formula, space group, theory, result
Al₄Sr₁₀Si₆O, Immm, r²SCAN, partial DOS of Sr 4d states at E_F per eV and Sr atom 0.13; partial DOS of Al 3p states at E_F per eV and Al atom 0.19; partial DOS of Si 3p states at E_F per eV and Si atom 0.19; partial DOS of O 2p states at E_F per eV and O atom 0.008
IrGe₄, P3₁21, r²SCAN, D(E_F) 0.23 per eV per atom
Al₃O₇P, R3m, r2SCAN shifted to the HSE06 gap, ordinary index n_o at 589 nm (E ⊥ c) 1.65; index of refraction along c at a wavelength of 589 nm 1.64
CoCs₂Se₂, Ibam, r2SCAN+rVV10, density-of-states mass of conduction electrons 6.8 mₑ; CB effective density of states at 300 K 4.4e+20 per cm³; energy of the next same-spin conduction band above the lowest conduction band 0.00 eV; hole effective mass m_h* 4.2 mₑ; m_dh* 8.8 mₑ; effective valence band density of states (300 K) 6.6e+20 per cm³
RhNi₆Cr₂, Fmmm, r²SCAN, "volume dependence of the magnetic moment, ∂ln m/∂ln V 2.25; B 185 GPa"
Ba2TeSe, R-3m, HSE, calculated minimum vertical gap between the valence and conduction bands 2.75 eV; calculated band gap with SOC 2.13 eV; calculated minimum direct band gap with spin-orbit coupling 2.54 eV
AuCo₂Te₄, Fd3̄m, r²SCAN, N(E_F) with SOC 0.30 per eV per atom
ZnRh₃Y₂, R3̄m, r²SCAN, unscreened Drude plasma frequency ħω_p 4.12 eV; unscreened plasma energy (minimum over polarisation directions) 3.86 eV; lowest plasmon frequency 10.70 eV; percentage of solar radiation absorbed by an opaque slab 39 %; T_vis of a 10 nm film 18 %; width of the hyperbolic frequency range 0.00 eV
Sr₆PN₂F₃, C2/m, r²SCAN, first-neighbor distance r(Sr–F) 2.51 angstrom; first-neighbor distance r(Sr–N) 2.60 angstrom; first-neighbor distance r(Sr–P) 2.92 angstrom
Ba2Pd6GeB, R-3m, r²SCAN, ε_1 at 633 nm 4.9; ε″(633 nm) 20
IrAuS₂, P2/c, r²SCAN, cell volume per atom 18.7 Å3/atom
Cr₃Mn₃O₈, C2/m, r2SCAN+U, "rate of change of the band gap with pressure 2.4 meV/GPa; calculated ∂E_g/∂(ln V) -0.43 eV; calculated volume deformation potential of the minimum direct band gap -0.53 eV; volume dependence of the magnetic moment, ∂ln m/∂ln V 0.21; B 180 GPa"
AlNbTa₂B₈, P6/mmm, r²SCAN, 5d orbital population per Ta atom (occupied states) 3.9; DOS-weighted average of E − E_F over occupied Ta 5d states -4.63 eV; 4d orbital population per Nb atom (occupied states) 4.1; DOS-weighted average of E − E_F over occupied Nb 4d states -4.55 eV; 3p orbital population per Al atom (occupied states) 1.4; DOS-weighted average of E − E_F over occupied Al 3p states -8.94 eV
WBaF₅, C2/c, r2SCAN+U, stiffness matrix element C46 -5.8 GPa
LiCoGe, P4/nmm, HSE, calculated band gap E_g 0.00 eV
GaV₄C₂, Cmcm, r²SCAN, partial DOS of V 3d states at E_F per eV and V atom 0.89; partial DOS of Ga 4s states at E_F per eV and Ga atom 0.006; partial DOS of Ga 4p states at E_F per eV and Ga atom 0.10; partial DOS of C 2p states at E_F per eV and C atom 0.050
Cu₄Ni₂Sr, I4/mmm, r²SCAN, 3d orbital population per Ni atom (occupied states) 9.0; DOS-weighted average of E − E_F over occupied Ni 3d states -1.31 eV; 3d orbital population per Cu atom (occupied states) 9.8; DOS-weighted average of E − E_F over occupied Cu 3d states -2.91 eV
VLaOTe₂, C2/m, r²SCAN, μ_0M_s 0.22 T; spin polarisation P(E_F) 79 %
Pd₇MnP₂, I4/mmm, r²SCAN, magnetic moment at the Mn site 4.31 μB
Zr6Rh5Pd, Immm, r²SCAN, "absorption cross section per particle volume (C_abs/V) for a small sphere immersed in water, 400 to 700 nm 20 μm²/μm³; absorption cross section per particle volume (C_abs/V) for a small sphere immersed in water, 700 to 1350 nm 5.1 μm²/μm³"
Sn₆Fe₆Tm, P6/mmm, r²SCAN, reflectivity for light of wavelength 450 nm 48 %; reflectivity for light of wavelength 550 nm 52 %; reflectivity for light of wavelength 633 nm 53 %; reflectivity for light of wavelength 650 nm 53 %
Al₅Ba₅Sb, P6̄m2, r²SCAN, DOS-weighted average of E − E_F over occupied Sb 5p states -2.17 eV
Ga₂Co, I4/mmm, r²SCAN, unscreened Drude plasma frequency ħω_p 3.00 eV; lowest plasmon frequency 15.33 eV; −ε′/ε″ (633 nm) 0.05; percentage of solar radiation absorbed by an opaque slab 42 %; T_vis of a 10 nm film 30 %; avg. Im ε_inter for λ from 800 to 2500 nm 46
Cr₂InS₄, Fd3̄m, r²SCAN, cell volume per atom 20.0 Å3/atom